DFT results

formula  case  theory  remark  result
a-Si3N4 with 4.3 NH2/nm² and 4.3 NH/nm²  etch step (*N)3SiF + HF(g) + NH3(g) → (*N)2SiF2 + *NH + NH3(g) (HF breaking the Si-N back bond, with NH3 as the proton's relay), reacting Si: initial d(Si-F) = 1.60 Å, d(Si-N) = 1.73, 1.76, 1.78 Å, 1.73 Å bond broken, 1.16 nm² supercell  r2SCAN+rVV10  one patch of a glass that a learned potential made; one site of one small amorphous model; the surface is metastable, as it has a lower form  zero-point energy correction to the co-adsorption energy of the two reactant molecules 0.15 eV
Ru(PhEt)(chd) adsorbed on Ru(10-15)  PhEt: ethylbenzene, chd: 1,3-cyclohexadiene  RPBE//rev-vdW-DF2  the same calculation in rev-vdW-DF2 missed its lab check on binding energies; a bond is so stretched that an adsorbate may be little more than its pieces; some starts fell apart, so it may be short-lived  G_ads (harmonic), 10 Pa, 200 °C -1.04 eV; G_ads (harmonic), 10 Pa, 300 °C -0.74 eV; G_ads (harmonic), 10 Pa, 400 °C -0.43 eV
amorphous In-Ga-Zn oxide (In:Ga:Zn = 3:1:1)  Ga atom (neighbours O at 1.88, 1.96, 1.96 and 2.01 Å; H at 1.66 Å; nearest metal In at 2.95 Å; 1.66 Å from the defect) at an O vacancy holding one H (charge -1; as H on metal; the missing O was bonded to 3 In and 1 Ga; nearest metals Ga at 1.4 Å, In at 2.0 Å, In at 2.5 Å, In at 3.6 Å and Ga at 3.9 Å)  r2SCAN meta-GGA  not checked against measurements; a learned potential made the glass; metals trap two of the electrons, and in HSE06 such forms are almost never as stable as charge +1; without the cell's charged background, about 0.2 eV higher per unit of positive charge; with the core hole its sign may differ  initial-state Ga 1s core-level binding energy shift relative to the Ga average in the defect-free film 0.07 eV; initial-state chemical shift of the Ga 1s XPS binding energy from the same atom's defect-free value -0.02 eV
monolayer MoS2 with an adsorbed Ti_2 cluster  most favorable adsorption geometry found, cluster unreacted with the surface  GGA-PBEsol  the same calculation in r2SCAN+rVV10 missed its lab check; rests on an intact structure that is metastable against reacting with the surface  Eb/n relative to isolated adatoms (positive = attractive) 0.72 eV; energy to remove one atom from the cluster as an isolated adatom 1.44 eV; formation energy per atom relative to the bulk metal 2.07 eV; cluster binding energy per atom with respect to atoms in vacuum (> 0 if bound) 3.75 eV
amorphous InGaZnO4 of low density (5.53 g/cm³)  O atom (bonded to 1 In, 1 Ga and 2 Zn; 2.87 Å from the defect) at interstitial H (charge -1; as a hydroxyl; nearest metals Zn at 2.3 Å, Zn at 2.4 Å, Ga at 3.0 Å, In at 3.0 Å and Zn at 3.0 Å)  r2SCAN meta-GGA  such values missed their lab check; a learned potential made the glass; metals trap two of the electrons, and in HSE06 such forms are almost never as stable as charge +1; includes a lasting rearrangement of the glass  ¹⁷O QCC (C_Q) -1.56 MHz; quadrupolar asymmetry 0.78
I4/mmm Al4Ca(100) with a flat, clean surface  (1×1) surface cell  r2SCAN meta-GGA  -  percentage change in the first interlayer spacing on relaxation 0.3 %
adsorbate-free (111) surface of CoSi2 with Si/Co/Si as its top three atomic layers  surface Co atom (bonded to 7 Si, and to C of the adsorbate; 0.4 Å below the adsorbate-free surface's top heavy atom) beside reacted acetic acid (split into C2H3O (on Co and Si) and OH (on Si)), surface concentration Γ = 0.91 nm⁻²  r2SCAN on r2SCAN+rVV10 geometries  other products may be lower  initial-state Bader charge of Co (no core hole) -0.82 e; atoms-in-molecules (AIM) charge on Co with the core vacancy present and its charge counted -0.62 e
gas-phase reaction Al(CH3)3 + Si(OH)(CH3)(OSiH3)2 → Al(OSi(CH3)(OSiH3)2)(CH3)2 + CH4  second reactant: a molecular model of a silanol beside a methyl; surface modeled: a low-k organosilicate  ωB97X-D3(BJ)  the new group bends back onto the metal, which a surface may not allow  S(products) − S(reactants) at 298 K and 1 bar -65.8 J/(mol K); zero-point energy correction to the reaction enthalpy 6.4 kJ mol⁻¹